AlB2-type ThNi2 by DFT (r2SCAN) => rms Fermi velocity 3.66 10⁵ m/s, ħω_p,a 4.53 eV, ω_p,b 4.53 eV, c-axis plasma frequency 4.79 eV
orthorhombic RuIr2 (space group Immm) by DFT (r2SCAN) => rms Fermi velocity 7.30 10⁵ m/s, ħω_p,a 9.72 eV, ω_p,b 8.89 eV, c-axis plasma frequency 8.92 eV